Q: What does r2SCAN give for the (110) surface of RuNbO4 (I41md) (9.6 Å film)?
A: The net magnetization is 0.17 Bohr magnetons per atom.

Task: estimate the r2SCAN result for Mn₅WTi₄ (P4/mmm, No. 123) (remark: doubtful).
Answer: net magnetization 0.21 Bohr magnetons per atom

Task: estimate the PBEsol result for a (100)-cut slab of NiYb₂BaO₅ (thickness ≈ 7 Å) (remark: doubtful: the cells may be in different spin or electronic states, so their differences needn't come from the stated change).
Answer: net magnetization 0.11 Bohr magnetons per atom

Q: What does WC give for RhCs₄O₄ (C2/m, No. 12)?
A: The net magnetization is 0.33 Bohr magnetons per atom.

Q: What does r2SCAN give for the (001) face of Ni₈PtCo₄ (C2/m, No. 12) (10.2 Å thin film)?
A: The net magnetization is 1.11 Bohr magnetons per atom.

Q: What does LDA+U give for gadolinium(III) telluride (Pnma, No. 62)?
A: The net magnetization is 2.80 Bohr magnetons per atom.

Task: estimate the r2SCAN result for the (100) surface of Mn2Fe3Ni2 (C2/m) (14.8 Å film) (remark: not the ground state).
Answer: net magnetization 2.28 Bohr magnetons per atom

Q: What does HISS give for an isolated sheet of VTi₂HfSe₈ (P2/m, No. 10) (1L nanosheet)?
A: The net magnetization is 0.14 Bohr magnetons per atom.